Calculated properties

Compound & Symmetry & Case & Theory & Remark & Result \\
\hline
GeO7SiY2 & Cm & -1% axial strain in the [010] direction & GLLB-SC & - & electron effective mass 0.54 m_e \\
hafnium silicate (HfSiO4) & Fmmm & [010] axis strained by -2.4%, remaining dimensions unchanged & r²SCAN & - & calculated smallest direct gap 4.886 eV \\
MnFe2Ni9 & P4/mmm & +1.5% biaxial strain in the (110) plane & GGA-PBEsol & - & magnetic moment 1.20 μB/atom \\
zirconium oxysulfide (ZrOS) & P2_13 & - & GGA-PBEsol & - & hole mass (harmonic mean over directions) 0.626 m_e \\
Ge3STe2 & I4/mmm & - & MACE-MPA-0 (machine-learned potential) & without LO-TO splitting & highest zone-center phonon 159 cm-1 \\
Al4As3P & Pmm2 & - & GGA-PBEsol & - & calculated band gap 1.20 eV \\
Ni3Ru5 & Pmm2 & biaxially strained by -3.6% in the (001) plane, cell otherwise fixed & PET-OMat-S (machine-learned potential) & - & energy relative to the unstrained cell 71.11 meV/atom; mean in-plane stress, positive in tension -27.42 GPa \\
PtRu5 & P-6m2 & biaxially strained by +1.5% in the (0001) plane, cell otherwise fixed & r²SCAN & - & density of states within about 0.2 eV of the Fermi level 0.936 states/eV per atom; energy relative to the unstrained cell 14.05 meV/atom; mean in-plane stress, positive in tension 10.52 GPa \\